DFT results

We ran r2SCAN meta-GGA on CdPtO2(OH)2 (C2/m) and found that its calculated least direct gap is 2.19 eV.
We ran HSEsol on Al31Sn16SbTe16 (P2) and found that its net moment is 0.00 μB per atom.